{"formula": "KNaSn2Cl6", "sg": "R3, No. 146", "case": "neutral Sn_{i} center, 30 atoms/cell", "xc": "HSEsol", "calculated maximum gap around the Fermi energy [eV]": 2.037, "calculated energy gap between occupied and unoccupied states [eV]": 2.037}
{"formula": "V4Mo4Cr", "sg": "I4/mmm, No. 139", "xc": "MACE-MPA-0 (machine-learned potential)", "atomic volume [Å³ per atom]": 14.4}
{"formula": "TaW2Mo4", "sg": "I4mm, No. 107", "xc": "PBEsol", "formation energy from the elements [eV atom⁻¹]": -0.07}
{"formula": "rock-salt indium mononitride", "case": "Pd_{In} center, 1 out of 16", "xc": "PBEsol", "density of states N(E) averaged over approximately EF ± 0.4 eV [states/eV per atom]": 0.171}
{"formula": "antifluorite rubidium(I) oxide", "case": "(110) facet, 14.2 Å thin film", "xc": "HSE06", "calculated bandgap [eV]": 1.75}
{"formula": "ordered Mg0.875Zn0.125O", "sg": "Cm, No. 8", "case": "neutral V_{O} center (site 7 of 8), 32-site supercell, all Δμ = 0 relative to the elemental phases", "xc": "r2SCAN", "energy of formation [eV]": 6.70}
{"formula": "HfNi2Si2", "sg": "I4/mmm, No. 139", "case": "Bi_{Ni} center, with 25% bismuth", "xc": "vdW-DF3-opt2", "density of states N(E) averaged over approximately EF ± 0.4 eV [states/eV per atom]": 0.457}
{"formula": "NaAg2BiBr6", "sg": "R3, No. 146", "case": "Pt_{Na} center, 1 out of 4", "xc": "r²SCAN+D3(BJ)-ATM", "largest single-site spin moment (m_max) [Bohr magnetons]": 0.681}
{"formula": "Sc4CoNi3", "sg": "P4/mmm, No. 123", "xc": "HSE06", "magnetic moment [μ_B/atom]": 0.19}
{"formula": "LaNi2Ga", "sg": "P63/mmc, No. 194", "xc": "r2SCAN", "atomic volume [Å³ per atom]": 18.2}
{"formula": "TaIrZn2", "sg": "I-4m2, No. 119", "case": "neutral V_{Zn} center (site 2 of 2), 32-site supercell, all Δμ = 0 relative to the elemental phases", "xc": "r²SCAN+rVV10", "energy of formation [eV]": 0.67}
{"formula": "CdZn2Se2Te", "sg": "Cm, No. 8", "case": "neutral V_{Se} center (next to 1 Cd and 3 Zn), 36 atoms/cell", "xc": "DSH", "calculated maximum gap around the Fermi energy [eV]": 2.500, "calculated energy gap between occupied and unoccupied states [eV]": 2.500}
{"formula": "RhPd2Cu5", "sg": "I4/mmm, No. 139", "case": "(100) facet, 3.8 Å thin film", "xc": "HSE06", "calculated bandgap [eV]": 0.00}
{"formula": "LuAlF6", "sg": "Fm-3m, No. 225", "xc": "SevenNet-0 (machine-learned potential)", "K0 [GPa]": 99}
{"formula": "BaRh6Ge4", "sg": "P-6m2, No. 187", "case": "neutral Ge_{i} center, 33-site supercell, all Δμ = 0 relative to the elemental phases", "xc": "HSE06", "remark": "doubtful: it includes the strain energy of another functional's geometry", "energy of formation [eV]": 2.93}
{"formula": "Ca5Ag2Cd", "sg": "Fmmm", "case": "In substituting for Ag, 1 in 8", "xc": "r2SCAN", "density of states N(E) averaged over approximately EF ± 0.4 eV [states/eV per atom]": 0.685}